DFT results

| Compound | Symmetry | System | Theory | Principal component of A(¹⁷O) with the smallest absolute value [MHz] | ¹⁷O A-tensor eigenvalue of intermediate magnitude [MHz] | ¹⁷O HFC principal value A_ii (greatest in magnitude) [MHz] | Core contribution to the ¹⁷O Fermi contact term [MHz] |
|---|---|---|---|---|---|---|---|
| quartz (silica) | P3₂21 | Mg substituting for Si adjacent to N substituting for O, charge -1, spin 1, about C1 symmetry, nucleus: O with 1 Si at 1.56 Å and 1 Mg at 1.86 Å, 2.91 Å from the atom with the most spin | hybrid DFT (HSE06) | -1.83 | -2.04 | -6.96 | 1.17 |